With RPBE, we obtain for a Si dangling bond (backed by two Si and one O) near the interface of SiO2 on Si(001) (model 3) (0.7 Å into the Si from interface 2, total charge 0, reaction: Si-H + HF → Si-F + H2) (remark: one path at one site in one model; an end point may not be fully relaxed; not checked against measurements) a forward barrier of 1.19 eV.